RPBE//PBE0-D3(BJ) gives the gas-phase reaction CH3CH2CH2CH2CH3 → CH3CH2CH2CH2 + CH3 (remark: not checked against measurements) a ΔH_r(T = 298 K) of 332.5 kJ mol⁻¹.
ωB97M(2)//PBE0-D3(BJ) gives the gas-phase reaction MoOBr → MoO + Br (remark: not checked against measurements) a ΔH_r(T = 298 K) of 410.9 kJ mol⁻¹.